Calculated properties

- fluorinated (-111) surface of monoclinic HfO2 with 18.3 F atoms per nm², surface F atom (bonded to 2 Hf; 0.9 Å below the surface's top heavy atom; one of 9 alike): r2SCAN+rVV10 (remark: the surface is metastable, as it has a lower form) shortest bond length F-Hf 2.04 Å, longest bond length F-Hf 2.32 Å